| Crystal | Symmetry | Theory | Transverse elastic wave velocity in the polycrystal [km s⁻¹] | Elastic Debye temperature θ$_{D}$ [K] |
|---|---|---|---|---|
| ZrMnCu$_{4}$ | F-43m | DFT-r2SCAN | 2.872 | 397.7 |
| Ag2Pd4Al | P1 | EAM (force field) | 1.959 | 263.8 |
| MnPt2Ni9 | P-3m1 | DFT-PBEsol | 2.911 | 430.0 |
| RbKGeF6 | P3m1 | SevenNet-0 (machine-learned potential) | 1.509 | 198.2 |
| Ti$_{8}$AlGa$_{5}$ | C2/m | SevenNet-0 (machine-learned potential) | 2.821 | 370.3 |
| Fe$_{3}$Ga | I4/mmm | DFT-PBEsol | 2.911 | 432.8 |
| W3TeO12 | R-3 | MACE-MPA-0 (machine-learned potential) | 3.436 | 467.9 |
| MgSc$_{5}$Cu$_{4}$Ni$_{2}$ | Cm | PET-OMat-S (machine-learned potential) | 2.707 | 354.7 |
| GaAl3AsP2Bi | Cm | HISS | 3.223 | 373.3 |
| Y3Sc2GaSe6 | Cm | MACE-MPA-0 (machine-learned potential) | 2.549 | 295.2 |
| MgY$_{2}$Zn$_{3}$Cd | Cm | PET-MAD-S 1.6 (machine-learned potential) | 2.260 | 272.5 |
| Ba$_{2}$Y$_{4}$Se$_{5}$S | C2/m | SevenNet-l3i5 (machine-learned potential) | 2.339 | 258.6 |